Formula & Symmetry & System & Theory & Remark & Result \\
\hline
Ti-Nb compound TiNb₂ & I4/mmm, #139 & (001) face, 9.6 Å film & r2SCAN+SOC & - & density of electronic states g(E) within roughly 0.2 eV on either side of the Fermi level 1.052 states/eV per atom \\
Sr-Ca-Ni-Zn compound SrCaNiZn & R3m, #160 & (11-20) face, 6.3 Å film & DFT (PBEsol) & - & density of electronic states g(E) within roughly 0.2 eV on either side of the Fermi level 0.698 states/eV per atom \\
Nd-Ag-Sn compound NdAgSn & P6₃mc, #186 & - & DFT (r2SCAN) & - & density of electronic states g(E) within roughly 0.2 eV on either side of the Fermi level 1.905 states/eV per atom; spin polarisation in the vicinity of the Fermi level 76.65 %; highest spin moment of any atom 3.036 μB \\
Ni-Zn-Al compound NiZn₂Al₆ & P-62m, #189 & (10-10) face, 11.9 Å film & r2SCAN+rVV10 & - & density of electronic states g(E) within roughly 0.2 eV on either side of the Fermi level 0.321 states/eV per atom \\
(0001) copper germanide surface & P6₃/mmc, #194 & 12.5 Å film & HSE12s & - & density of electronic states g(E) within roughly 0.2 eV on either side of the Fermi level 0.239 states/eV per atom \\
(010) Cl₂F₄Rb₂W surface & C2/m, #12 & 12.3 Å film & DFT (PBEsol) & - & density of electronic states g(E) within roughly 0.2 eV on either side of the Fermi level 1.199 states/eV per atom \\
iridium nickel boride IrNi₃B₂ & C2/m, #12 & (100) face, 11.3 Å film & DFT (r2SCAN) & - & density of electronic states g(E) within roughly 0.2 eV on either side of the Fermi level 0.485 states/eV per atom \\
FeCoSi & - & (010) film, about 7 Å thick & DFT (r2SCAN) & doubtful & density of electronic states g(E) within roughly 0.2 eV on either side of the Fermi level 0.438 states/eV per atom; spin polarisation in the vicinity of the Fermi level -31.12 %; highest spin moment of any atom 2.857 μB \\
silver copper sulfide AgCuS₆ & C2/m, #12 & 2D slab, 2 layers & rVV10 & - & density of electronic states g(E) within roughly 0.2 eV on either side of the Fermi level 0.357 states/eV per atom \\
Sc-Rh compound ScRh₃ & Pm-3m, #221 & (111) face, 6.7 Å film & r2SCAN+SOC & - & density of electronic states g(E) within roughly 0.2 eV on either side of the Fermi level 1.120 states/eV per atom \\
Dy-Ni-In compound DyNiIn₂ & Cmcm, #63 & (010) face, 10.2 Å film & PBEsol+SOC & - & density of electronic states g(E) within roughly 0.2 eV on either side of the Fermi level 2.281 states/eV per atom; highest spin moment of any atom 4.507 μB; largest magnitude of the atomic orbital moment μ_L 2.865 μB \\
TaPtSe5 & Cmcm & sheet, 2 layers & DFT (r2SCAN) & - & density of electronic states g(E) within roughly 0.2 eV on either side of the Fermi level 0.213 states/eV per atom \\
Mo-Ni compound MoNi₂ & P6/mmm, #191 & (10-11) face, 10.2 Å film & DFT (r2SCAN) & - & density of electronic states g(E) within roughly 0.2 eV on either side of the Fermi level 0.945 states/eV per atom \\
Co4Ni3 & Immm & - & r2SCAN+rVV10 & - & density of electronic states g(E) within roughly 0.2 eV on either side of the Fermi level 0.794 states/eV per atom; spin polarisation in the vicinity of the Fermi level -66.42 %; highest spin moment of any atom 1.990 μB \\
gold indium antimonide Au₄In₃Sb₃ & P3m1, #156 & (11-20) face, 4.6 Å film & DFT (r2SCAN) & - & density of electronic states g(E) within roughly 0.2 eV on either side of the Fermi level 0.463 states/eV per atom \\
ZrNbTe4 & C2/m & - & v2-sregTM & - & density of electronic states g(E) within roughly 0.2 eV on either side of the Fermi level 0.564 states/eV per atom \\